DFT results

Ba2IrSi (P-3m1) by DFT-r2SCAN → unscreened Drude plasma frequency ħω_p 3.35 eV, unscreened plasma energy (minimum over polarisation directions) 1.83 eV, first (lowest) plasmon energy 8.89 eV, percentage of solar radiation absorbed by an opaque slab 58 %, visible transmittance T_vis at a film thickness of 10 nm 38 %, width of the hyperbolic region 0.20 eV
La₂MgPt₃Al₄ (P4̄m2) by DFT-r2SCAN → unscreened Drude plasma frequency ħω_p 4.00 eV, unscreened plasma energy (minimum over polarisation directions) 2.26 eV, first (lowest) plasmon energy 14.04 eV, quasi-static Q_LSPR (−ε1/ε2) at 633 nm 0.39, percentage of solar radiation absorbed by an opaque slab 38 %, visible transmittance T_vis at a film thickness of 10 nm 33 %